DFT results

| Compound | Method | Remark | Result | measured |
|---|---|---|---|---|
| tetragonal CdZnTe2(001) [zincblende (100)]/cubic Ag3PO4(100) stack | r²SCAN+rVV10 with HSE06 band edges | - | valence offset (film less substrate) 1.01 eV; conduction offset (film less substrate) 0.77 eV | - |
| SiC(111)B [F-43m]/cubic GaN(111)A stack, lattice match 3 | r²SCAN+rVV10 with HSE06 band edges | not checked against measurements | valence offset (film less substrate) 0.05 eV; conduction offset (film less substrate) -0.73 eV | the interface of GaN with SiC: valence band offset = 0.48 eV (in size, (0001) face, type II, capacitance-voltage); the interface of SiC with GaN: conduction band offset = 0.62 eV (in size, on 6H-SiC, type-II) |
| monoclinic Ta2O5(110)/tetragonal SnO(001) stack | r²SCAN+rVV10 with HSE06 band edges | - | valence offset (film less substrate) -2.34 eV; conduction offset (film less substrate) 2.10 eV | - |
| Cmc21 Gd3GaO6(110) on P3121 B2O3(01-11) | r²SCAN+rVV10 with HSE06 band edges | 4f levels left out | valence offset (film less substrate) 1.18 eV; conduction offset (film less substrate) -2.01 eV | - |
| tetragonal AlInP2(112) [zincblende (110)]/cubic Ge(110) stack, lattice match 2 | r²SCAN+rVV10 with dielectric-dependent hybrid r²SCAN band edges | not checked against measurements | valence offset (film less substrate) -1.32 eV; conduction offset (film less substrate) 0.44 eV | - |
| P31c Ge3N4(10-10) on F-43m InP(110) | r²SCAN+rVV10 with HSE06 band edges | - | valence offset (film less substrate) -1.52 eV; conduction offset (film less substrate) 0.92 eV | - |
| cubic CdS(100)/tetragonal BaO2(001) stack | r²SCAN+rVV10 with HSE06 band edges | - | valence offset (film less substrate) 0.10 eV; conduction offset (film less substrate) -1.65 eV | - |
| monoclinic SrGeO3(11-1)/trigonal Se(10-10) stack | r²SCAN+rVV10 with HSE06 band edges | - | valence offset (film less substrate) -2.50 eV; conduction offset (film less substrate) 1.20 eV | - |
| tetragonal CuBSe2(101)/orthorhombic TlF(100) stack | r²SCAN+rVV10 with HSE06 band edges | - | valence offset (film less substrate) 1.45 eV; conduction offset (film less substrate) 0.30 eV | - |
| P63/mmc Sc2O2S(0001) on Fm-3m PbSe(100) | r²SCAN+rVV10 with HSE06 band edges | - | valence offset (film less substrate) -1.32 eV | - |
| cubic PbS(100)/cubic NiO(100) stack | r²SCAN+rVV10 with HSE06 band edges | - | valence offset (film less substrate) 0.96 eV | - |
| I-42d ZnSiAs2(110) on P-4m2 InGaP2(112) [zincblende (110)], fit 3 | r²SCAN+rVV10 with dielectric-dependent hybrid r²SCAN band edges | not checked against measurements | valence offset (film less substrate) 0.26 eV; conduction offset (film less substrate) 0.13 eV | - |
| Pnma Mg2SiO4(010) on P-4m2 HgCdTe2(100) [zincblende (110)] | r²SCAN+rVV10 with HSE06 band edges | - | valence offset (film less substrate) -2.72 eV; conduction offset (film less substrate) 3.62 eV | - |
| trigonal Pd3P2S8(0001)/cubic BAs(111)B stack | r²SCAN+rVV10 with HSE06 band edges | - | valence offset (film less substrate) -1.94 eV; conduction offset (film less substrate) -1.17 eV | - |
| Fd-3m C(110) on F-43m BP(110) | r²SCAN+rVV10 with HSE06 band edges | - | valence offset (film less substrate) -0.99 eV; conduction offset (film less substrate) 2.36 eV | - |
| orthorhombic BiVO4(010)/rhombohedral CaCN2(01-12) stack | r²SCAN+rVV10 with HSE06 band edges | - | valence offset (film less substrate) -1.90 eV; conduction offset (film less substrate) -3.21 eV | - |